Computed values

Formula & Space group & Method & Remark & Theoretical E$_{CBM}$ − E$_{VBM}$ over the mesh k-points only (may exceed the true E$_g$, taken as 0 if below 0.1 eV) [eV] \\
\hline
Ca$_3$Co$_3$Cu$_5$Sn$_4$ & Cc & DFT (PBE) & - & 0.00 \\
Eu$_3$Ni$_6$Ga$_2$ & Im$\bar{3}$m & PBE+U & - & 0.00 \\
Pr$_2$Mn$_9$Co$_3$P$_7$ & Pm & DFT (PBE) & 4f levels left out & 0.00 \\
LaFe$_9$Ga$_4$B & I4/mcm & DFT (PBE) & - & 0.00 \\
MnFe$_4$O$_7$ & C2/c & DFT (r2SCAN) & - & 0.98 \\
CsScMn2F10 & Pmma & PBE+U & - & 0.00 \\
Co$_4$InFeO$_7$ & P6$_3$/mmc & DFT (r2SCAN) & - & 0.00 \\
Mn$_5$Ni$_3$O$_{12}$ & Im$\bar{3}$ & PBE+U & - & 0.22 \\
Li2CoOF3 & C2/m & PBE+U & - & 1.41 \\
Nb8VRu4Sn & I4/mcm & DFT (PBE) & - & 0.00 \\
Sr2GdTaO6 & P21/c & PBE+U & - & 3.75 \\
Mn3Ni4ZnO12 & Im-3 & PBE+U & - & 0.00 \\